At the RPBE on r2SCAN geometries level, Ir dissolved in RhSi (Pnma, orthorhombic) (rich limits from the elemental reference phases or the onset of spontaneous vacancy formation, neglecting secondary compound phases) (remark: the same calculation in r2SCAN missed its lab check) shows an equilibrium Ea for Rh-vacancy-assisted diffusion from the ground-state site, Rh-rich of 5.34 eV and an activation energy for Rh-vacancy-mediated diffusion at equilibrium under Si-rich conditions, referenced to the most stable site of 3.76 eV.